Crystal & Space group & System & Theory & Crystallographic density D_x [g cm⁻³] & ΔV/V_0 vs. the defect-free crystal with equal site count (uncertainty ≥ 0.5 percentage points) [%] \\
\hline
Mo5Si3 & I4/mcm & antisite disorder, long-range order parameter 0.76, where 1 is ordered and 0 random & GGA-PBEsol & 8.20 & 1.8 \\